AgCdInSe3 (010) surface (Cm), 6.4 Å film; PBEsol; conduction band minimum below the vacuum level 4.34 eV